Formula & Space group & Case & Method & Result \\
\hline
AlCl3 & - & Va_Al^{×} in a sheet, Al-rich limit, 32-atom supercell & DFT-r2SCAN & defect formation energy 8.9 eV \\
GaAlP2 & - & (11-20)-cut slab, around 8 Å thick, {110} surface in the parent cubic setting, substitutional Sb on the outermost P sites & DFT-PBE & electron affinity 4.1 eV \\
BaSi & - & (100)-cut slab, with a thickness of about 7 Å & vdW-DF-cx & density of states within about 0.2 eV of the Fermi level 0.756 states/eV per atom \\
ZrTe2 & P-3m1 & two-dimensional (2D) nanosheet, number of layers: 1 & DFT-r2SCAN & work function 4.9 eV \\